Compound; Symmetry; System; Method; Result; experiment
AlGa2InO6; No. 146; +1% uniaxial strain parallel to [1-100]; GGA-PBEsol; "energy relative to the unstrained structure 0.752 meV per atom; uniaxial normal stress (compression negative) 2.529 GPa"; -
Mn2SeTe; No. 160; moments aligned ferromagnetically; GGA-PBEsol; "lattice parameter a 4.224 Å; lattice parameter c 20.98 Å; theoretical density 4.862 g/cc; average distance from each atom to its closest neighbor 2.547 Å"; -
CSi; No. 156; -; RPBE; harmonic mean of the directional hole effective masses 0.556 m₀; CSi (phase not stated): hole mass = 1 m_e
BrI2PbRb; No. 123; at 3 GPa; GGA-PBE; calculated Eg (direct) 0.986 eV; -